1. Ru(0001) slab with an ordered (2×2) overlayer of O adatoms in threefold hcp positions (¼ monolayer), surface Ru atom (bonded to 9 Ru, and to O and C of the adsorbate; 1.2 Å below the adsorbate-free surface's top heavy atom; one of 2 alike) beside the adsorbed product of the step Ru(dmbd)(CO)3 → Ru(dmbd)(CO)2* + CO* (dmbd = 2,3-dimethylbutadiene), surface coverage 0.99 nm⁻²: PBEsol ΔSCF on r2SCAN+rVV10 geometries (remark: its lab check passed, but had no case like this; the product may have lower forms) ruthenium 3d5/2 electron binding energy below the Fermi level after calibration against a single experimental peak 279.81 eV, XPS chemical shift of Ru 3d5/2 from the substrate component -0.18 eV